| Formula | Case | Theory | Remark | Isotropic ¹¹⁵In hyperfine coupling [MHz] | Principal ¹¹⁵In hyperfine value (smallest in size) [MHz] | Principal ¹¹⁵In hyperfine value (middle in size) [MHz] | Principal ¹¹⁵In hyperfine value (largest in size) [MHz] |
|---|---|---|---|---|---|---|---|
| amorphous InGaZnO4 of low density (5.53 g/cm³) | In atom (neighbours O at 2.12, 2.14, 2.16, 2.17 and 2.32 Å; nearest metal Zn at 3.07 Å; 5.14 Å from the defect) at an O vacancy with one H 2.6 Å away (charge 0; as H on metal; the missing O was bonded to 4 In; the metals nearest to the vacant site are In at 2.1 Å, In at 2.2 Å, In at 2.6 Å, In at 2.7 Å and Ga at 3.6 Å) | HSE06 on r2SCAN geometries | not checked against measurements; a learned potential made the glass; this method's Ga and In couplings were 30 to 70% too small in two measured radicals; the isotropic part lacks core polarization; this form is never the stable one in HSE06 | 17.4 | 16.7 | 17.1 | 18.3 |
| amorphous phase of In-Ga-Zn-O with 10:1:1 cation stoichiometry | In atom (neighbours O at 2.08, 2.15, 2.22, 2.24 and 2.62 Å; nearest metal In at 3.13 Å; 3.65 Å from the defect) with the most spin in its sphere at an O vacancy (charge +1; the missing O was bonded to 3 In; nearest metals In at 2.2 Å, In at 2.3 Å, In at 2.8 Å, Zn at 3.6 Å and In at 3.7 Å) | r²SCAN | not checked against measurements; a learned potential made the glass; it may ionize in a larger cell; this method's Ga and In couplings were 30 to 70% too small in two measured radicals; the isotropic part lacks core polarization; this form is never the stable one in HSE06 | 2826 | 2769 | 2773 | 2934 |